Simulation summary

Task: estimate the r²SCAN ΔSCF on r²SCAN+rVV10 geometries result for a Y atom (bonded to 15 C) of gaseous tris(cyclopentadienyl)yttrium (YCp3) (isolated molecule) (remark: its lab check passed, but lacked some of these elements; its calibration, in a metal, may not carry over; less sure for a transition metal in a compound).
Answer: core-level Y 3d5/2 binding energy (from the vacuum level, calibrated to one measured line) 162.67 eV

Task: estimate the PBEsol ΔSCF on r²SCAN+rVV10 geometries result for the fluorinated bixbyite Y₂O₃(111) surface (9.3 F/nm²) (remark: its lab check passed, but had no case like this; one of several forms of this termination; its calibration, in a metal, may not carry over).
Answer: core-level Y 3d5/2 binding energy (interior line, about 4 Å deep, from the vacuum level, calibrated to one measured line) 160.67 eV